- Al2 Se1 Te2 (Imm2, no. 44), 300 K: r2SCAN+rVV10 κL,a 9.7 W/mK, b-direction phonon thermal conductivity kph 6.1 W/mK, lattice thermal conductivity along the c axis 4.5 W/mK
- TlCoPaS3 (Cmcm), at 300 K: DFT (r2SCAN) (remark: metallic, and in good metals electrons carry most of the heat; the lattice part leaves out scattering by electrons, so may be too high) κL,a 1.0 W/mK, b-direction phonon thermal conductivity kph 0.29 W/mK, lattice thermal conductivity along the c axis 1.4 W/mK
- NiGe3P4 (I-42m), at 300 K: DFT (r2SCAN) κL,a 52 W/mK, b-direction phonon thermal conductivity kph 52 W/mK, lattice thermal conductivity along the c axis 46 W/mK